Calculations on the Ti2CSi (010) surface (space group Pmc2_1) (9.4 Å slab) with r2SCAN yield a near-Fermi-level density of states (DOS, window half-width ≈ 0.2 eV) of 0.575 states/eV per atom.